First-principles data

HSE06 + SOC gives full-Heusler Fe2NbAl (Fm-3m) a undoped Seebeck coefficient with scattering by density of states (600 K) of -313 μV/K and a undoped Seebeck coefficient with scattering by density of states (900 K) of -278 μV/K.
r²SCAN+rVV10 predicts that BaYAuTe2Se (Cmcm) has a field gradient Vzz (Au) of -5.19 ×10²¹ V/m², a field gradient's asymmetry (Au) of 0.48, a quadrupole coupling size (Au) of 68.6 MHz and a highest NQR line (Au) of 35.6 MHz.
r²SCAN+rVV10 predicts that the barium calcium mercury chloride BaCaHgCl6 (P-31c) has a field gradient Vzz (Hg) of -0.45 ×10²¹ V/m², a field gradient's asymmetry (Hg) of 0.00, a quadrupole coupling size (Hg) of 4.20 MHz and a highest NQR line (Hg) of 2.10 MHz.
r²SCAN with HSE06 band edges predicts that a carbon-site vacancy in Mg2B24C (P-4n2) has a transition level above valence band (-2/-3) of 2.73 eV and a transition level below conduction band (-2/-3) of 0.67 eV.
r²SCAN with HSE06 band edges gives a W contact to InGaAs2(110) (remark: this method failed a lab check: a barrier's change between two contacts on one III–V crystal; this method failed a lab check: a barrier's change between two nitrides or other such compounds on Si or Ge) an electron barrier of -0.21 eV.
GW (G0W0@HSE06) gives Ag2HgGeTeSe3 (Cm) a computed band gap of 0.6 eV.
r²SCAN+rVV10 gives cubic TmMg(100)/cubic MgAl2O4(100) an interface dipole of -0.58 eV.
DFT-r2SCAN predicts that the plutonium zirconium fluoride PuZr2F11 (Ibam) has a magnetic moment of 0.4 μB/atom.
r²SCAN with HSE06 band edges gives interstitial O in wolframite-type MgMoO4 (P2/c) (in the growth that favours it most) a formation energy with Fermi level at valence band top (charge +2) of 0.52 eV.
r²SCAN with HSE06 band edges predicts that oxygen-site nitrogen in lanthanum aluminum oxide La3AlO6 (Cmc21) (site 4a at 0 0.45 0.69, in the growth that favours it most) (remark: further charges may be stable) has a formation energy with Fermi level in mid gap of 1.49 eV.
DFT-r2SCAN predicts that GeV4S8 (I-4m2) has an electron mass (along c) of 0.83 m_e.
r²SCAN+rVV10 gives Na2O(111) (antifluorite structure) covered by Mg(0001) a spacing of 3.21 Å.
r²SCAN + SOC gives the barium lanthanum gold sulfide BaLaAuS3 (Cmcm) a undoped conductivity over relaxation time (900 K) of 1.9e-05 ×10¹⁸ per Ω m s.
DFT-r2SCAN gives LaAsO3 (P21/c) an electron polaron mass of 4.1 m_e.
r²SCAN + SOC gives intermetallic VCrNiIr (Pmmm) an orbital moments (spins along a, Ir) of -0.012 μB and an orbital moments (spins along b, Cr) of -0.008 μB.
r²SCAN + SOC predicts that V(CN2)F (Cmcm) has an orbital moments (spins along [1 0.01 0], V) of -0.044 μB and an orbital moments (spins along [−0.13 1 0], V) of -0.024 μB.
DFT-r2SCAN predicts that a neutral carbon-site vacancy in shannonite (Pb2O(CO3)) (C-rich) has a unrelaxed formation energy of 9.67 eV.
r²SCAN with HSE06 band edges gives gallium-site magnesium in barium gallium niobium oxide Ba2GaNbO6 (Fm-3m) (in the growth that favours it most) a formation energy with Fermi level in mid gap of -0.18 eV.
r²SCAN + SOC predicts that intermetallic NiPd3 (Pmm2) has a magnetic anisotropy constant of 0.61 MJ/m³, a magnetic anisotropy energy of 0.21 meV per magnetic atom, a magnetic anisotropy field of 3.8 T, a magnetic hardness parameter of 2.16 and a bound on the energy product of 32 kJ/m³.
DFT-r2SCAN gives the calcium nitride Ca8N5 (F-43m) a magnetic moment of 0.0 μB/atom.
DFT-r2SCAN predicts that intermetallic SrMg2Au (Cmcm) has a field gradient Vzz (Au) of 17.6 ×10²¹ V/m², a field gradient's asymmetry (Au) of 0.92, a quadrupole coupling size (Au) of 232 MHz and a highest NQR line (Au) of 131 MHz.
DFT-r2SCAN predicts that Zr4NiAu (P4/mcc) has a field gradient Vzz (Au) of -2.44 ×10²¹ V/m², a field gradient's asymmetry (Au) of 0.00, a quadrupole coupling size (Au) of 32.3 MHz and a highest NQR line (Au) of 16.1 MHz.
DFT-r2SCAN predicts that the manganese iron silicide MnFeSi4 (P4/mmm) has a colour CIELAB (b*) of 2.
DFT-r2SCAN predicts that Fe2Rh6Pt (C2/m) has a field gradient Vzz (Pt) of -3.98 ×10²¹ V/m² and a field gradient's asymmetry (Pt) of 0.38.
r²SCAN+rVV10 gives Cs8Br4Cl3 (C2/m) a hole mass (normal to the ab plane) of 2.4 m_e, a hole mass (along b) of 2.6 m_e and a hole mass (along a) of 2.6 m_e.
r²SCAN + SOC predicts that FeCo6 (I4/mmm) has an orbital moments (spins along c, Fe) of 0.052 μB and an orbital moments (spins along a, Fe) of 0.052 μB.
DFT-r2SCAN predicts that intermetallic La8CoNi2Rh (P2/m) has a field gradient Vzz (Co) of -6.13 ×10²¹ V/m², a field gradient's asymmetry (Co) of 0.83, a quadrupole coupling size (Co) of 62.2 MHz, a highest NQR line (Co) of 12.3 MHz, a field gradient Vzz (Ni) of -8.01 ×10²¹ V/m² and a field gradient's asymmetry (Ni) of 0.62.
r²SCAN+rVV10 with HSE06 band edges gives Te on Sb's site in kermesite (Sb2OS2) (P-1) (site 2i at 0.04 0.67 0.13) (remark: further charges may be stable) a transition level below conduction band (+1/0) of 0.14 eV.
DFT-r2SCAN predicts that ScAl3N4 (Cm) (remark: signs depend on the cell's orientation) has a Pockels coefficient (r13) of 0.31 pm/V, a Pockels coefficient (r51) of 0.29 pm/V, a Pockels coefficient (r62) of 0.26 pm/V and a Pockels coefficient (r21) of 0.21 pm/V.
r²SCAN + SOC gives the iron cobalt phosphide FeCoP (P-62m) an orbital moments (spins along c, Fe) of 0.006 μB, an orbital moments (spins along c, Co) of 0.039 μB and an orbital moments (spins along a, Fe) of 0.018 μB.
DFT-r2SCAN predicts that the 189Os Mössbauer spectrum of gadolinium osmium iridium silicide GdOsIrSi2 (I-4m2) has a quadrupole coupling (Os) of 4.38 mm/s, a field gradient Vzz (Os) of 6.16 ×10²¹ V/m² and a field gradient's asymmetry (Os) of 0.00.
DD-RSH-CAM gives an antimony-on-indium antisite in indium aluminum antimonide InAl2Sb3 (Cc) (remark: further charges may be stable) a transition level above valence band (+2/+1) of 0.48 eV.